PET-MAD-S 1.6 (machine-learned potential) run on HfZr3C2N2 in Cm finished: bulk modulus = 222 GPa
MACE-MPA-0 (machine-learned potential) run on rock-salt InN in Fm-3m finished: bulk modulus = 171 GPa [expt.: bulk modulus 163 GPa (rock-salt, high-pressure phase, zero-pressure value, energy-dispersive XRD)]
PET-OMat-S (machine-learned potential) run on Ti3V3C2N4 in C2/m finished: bulk modulus = 258 GPa
PET-MAD-S 1.6 (machine-learned potential) run on Cu4SbAs in P4mm finished: bulk modulus = 105 GPa
PBE run on PbTiO2Te in P4/mmm finished: bulk modulus = 87 GPa
r2SCAN run on In4Sb3P in P-43m finished: bulk modulus = 49 GPa
PET-OMAD-S (machine-learned potential) run on TaVN in P3m1 finished: bulk modulus = 247 GPa
MACE-MPA-0 (machine-learned potential) run on Fe7Co in P2/m finished: bulk modulus = 212 GPa
PBE run on wurtzite GaAs finished: bulk modulus = 60 GPa [expt.: GaAs (cubic, F-43m): bulk modulus 75 GPa]
PET-MAD-S 1.6 (machine-learned potential) run on Zr2Zn in I4/mmm finished: bulk modulus = 92 GPa
rev-vdW-DF2 run on Ba2Bi2Se5 in P-3m1 finished: bulk modulus = 38 GPa
PBE+D3(BJ) run on Janus SnSSe finished: bulk modulus = 35 GPa
PBE run on Ga2AlAs3 in I-4m2 finished: bulk modulus = 63 GPa
PET-MAD-S 1.6+D3(BJ) (machine-learned potential) run on wurtzite AlSb finished: bulk modulus = 53 GPa [expt.: AlSb (4-coordinated, F-43m): bulk modulus 57.3 GPa]
MACE-MPA-0 (machine-learned potential) run on MgHg2O3 in Cmc21 finished: bulk modulus = 97 GPa
PBE run on Pd in Fm-3m finished: bulk modulus = 168 GPa [expt.: bulk modulus 180.8 GPa (300 K)]
PET-OMAD-S (machine-learned potential) run on FeS2 in Pnnm, at the lattice parameters of FeSe2 finished: bulk modulus = 61 GPa [expt.: unstrained FeS2 (pyrite, Pa-3): bulk modulus 148 GPa (298 K, Drickamer press XRD compression)]
PET-MAD-S 1.6 (machine-learned potential) run on VMo3N4 in P2/m finished: bulk modulus = 286 GPa
PET-OMat-S (machine-learned potential) run on TaRuAlCo in Pmmm finished: bulk modulus = 207 GPa
PET-OMat-S (machine-learned potential) run on RuNiSi2 in Pmc21 finished: bulk modulus = 191 GPa
PBE+rVV10L run on wurtzite CdSe in P63mc finished: bulk modulus = 48 GPa [expt.: bulk modulus 53 GPa]
MACE-MPA-0 (machine-learned potential) run on Ca2CdZn2O5 in R3m finished: bulk modulus = 87 GPa
r2SCAN run on MgGa2O4 in R3m finished: bulk modulus = 187 GPa [expt.: MgGa2O4 (spinel, Fd-3m): bulk modulus 192 GPa (derived from measured elastic constants)]
MACE-MPA-0 (machine-learned potential) run on In2GaAlSe6 in P-6m2 finished: bulk modulus = 58 GPa